Calculated properties

With PBEsol, we obtain for AlTaTiW (Pmmm) (remark: without LO-TO splitting) a highest phonon wavenumber at q = 0 (without LO–TO splitting) of 356 1/cm.